Computed values

With r²SCAN+rVV10, we obtain for a free-standing HfO2 slab (parent phase: polar orthorhombic Pca21, orientation: (001), cation layers: 6) ([001] polar axis, two-sided H2O adsorption, 2 per side per 26 Å² cell, sides defined by the as-cut polarization) (remark: not checked against measurements; the film left that phase as it relaxed, and what it became depends on the search) an average Bader charge per cation in cation layer 1 from the P+ surface of 2.66 e, an average Bader charge per cation in cation layer 2 from the P+ surface of 2.65 e, an average Bader charge per cation in cation layer 3 from the P+ surface of 2.65 e, an average Bader charge per cation in cation layer 4 from the P+ surface of 2.65 e, an average Bader charge per cation in cation layer 5 from the P+ surface of 2.65 e and an average Bader charge per cation in cation layer 6 from the P+ surface of 2.66 e.
Calculations on a free-standing (01-11) film of 6 cation layers cut from hexagonal (P-3m1) La2O3 (indexed with a = 3.9 Å, b = 3.9 Å, c = 6.1 Å, slab cell relaxed in plane, per-area values normalized to the as-cut area, no adsorbates) with r²SCAN+rVV10 (remark: not checked against measurements) yield an average Bader charge on the cations of cation plane 1, counting inwards from the surface (mean of the two sides) of 2.07 e, an average Bader charge on the cations of cation plane 2, counting inwards from the surface (mean of the two sides) of 2.08 e and an average Bader charge on the cations of cation plane 3, counting inwards from the surface (mean of the two sides) of 2.07 e.
With r²SCAN+rVV10, we obtain for a freestanding ZrO2 membrane with (101) faces and 5 cation layers, derived from the tetragonal P42/nmc polymorph (indexed with a = 3.6 Å, b = 3.6 Å, c = 5.2 Å, no adsorbates) (remark: not checked against measurements) an average Bader charge on the cations of cation plane 1, counting inwards from the surface (mean of the two sides) of 2.67 e, an average Bader charge on the cations of cation plane 2, counting inwards from the surface (mean of the two sides) of 2.69 e and an average Bader charge on the cations of cation plane 3, counting inwards from the surface (mean of the two sides) of 2.69 e.
Calculations on a freestanding Hf0.5Zr0.5O2 membrane with (100) faces and 8 cation layers, derived from the tetragonal P42/nmc polymorph (orientation given in the axes of a 3.6 × 3.6 × 5.2 Å cell, Hf planes alternating with Zr planes, 2 H2O per surface, in-plane cell area 37 Å²) with r²SCAN+rVV10 (remark: not checked against measurements) yield an average Bader charge on the cations of cation plane 1, counting inwards from the surface (mean of the two sides) of 2.65 e, an average Bader charge on the cations of cation plane 2, counting inwards from the surface (mean of the two sides) of 2.68 e, an average Bader charge on the cations of cation plane 3, counting inwards from the surface (mean of the two sides) of 2.67 e and an average Bader charge on the cations of cation plane 4, counting inwards from the surface (mean of the two sides) of 2.68 e.
With r²SCAN+rVV10, we obtain for a free-standing (10-10) film of 6 cation layers cut from wurtzite (P63mc) AlN (2×1 cell, with 4 H2O taken up on each face per 31 Å² cell) (remark: not checked against measurements) an average Bader charge on the cations of cation plane 1, counting inwards from the surface (mean of the two sides) of 2.45 e, an average Bader charge on the cations of cation plane 2, counting inwards from the surface (mean of the two sides) of 2.42 e and an average Bader charge on the cations of cation plane 3, counting inwards from the surface (mean of the two sides) of 2.42 e.
Calculations on an unsupported 6-cation-layer slab model of the rutile (P42/mnm) TiO2 (101) surface (2×1 supercell, 5 HF adsorbed on each surface per 50 Å² cell) with r²SCAN+rVV10 (remark: not checked against measurements) yield an average Bader charge on the cations of cation plane 1, counting inwards from the surface (mean of the two sides) of 2.40 e, an average Bader charge on the cations of cation plane 2, counting inwards from the surface (mean of the two sides) of 2.37 e and an average Bader charge on the cations of cation plane 3, counting inwards from the surface (mean of the two sides) of 2.36 e.
With r²SCAN+rVV10, we obtain for an unsupported 3-cation-layer slab model of the rutile (P42/mnm) SnO2 (110) surface (clean surface) (remark: not checked against measurements) an average Bader charge on the cations of cation plane 1, counting inwards from the surface (mean of the two sides) of 2.52 e and an average Bader charge on the cations of cation plane 2, counting inwards from the surface (mean of the two sides) of 2.60 e.
Calculations on a freestanding (11-20)-oriented α-Al2O3 (corundum structure, R-3c) film 6 cation layers thick (orientation given for a 4.8 × 4.8 × 13.0 Å bulk cell, each surface carrying 4 adsorbed HF per 36 Å²) with r²SCAN+rVV10 (remark: not checked against measurements) yield an average Bader charge on the cations of cation plane 1, counting inwards from the surface (mean of the two sides) of 2.53 e, an average Bader charge on the cations of cation plane 2, counting inwards from the surface (mean of the two sides) of 2.52 e and an average Bader charge on the cations of cation plane 3, counting inwards from the surface (mean of the two sides) of 2.52 e.